Simulation summary

Pbam PbZrO3(001) on Pbca PdSe2(001)
functional: r2SCAN+rVV10 with HSE06 band edges
valence offset (film less substrate): -0.765 eV

F-43m BAs(110) on P4mm PbTiO3(100)
functional: r2SCAN+rVV10 with HSE06 band edges
valence offset (film less substrate): 1.69 eV
conduction offset (film less substrate): 0.585 eV

SrTiO3(110) with an AgCoO2(10-10) overlayer
functional: r2SCAN+rVV10 with HSE06 band edges
valence offset (film less substrate): 1.14 eV
conduction offset (film less substrate): 0.598 eV

CaF2(111) with a Cu3PSe4(010) overlayer
functional: r2SCAN+rVV10 with HSE06 band edges
valence offset (film less substrate): 4.81 eV
conduction offset (film less substrate): -3.61 eV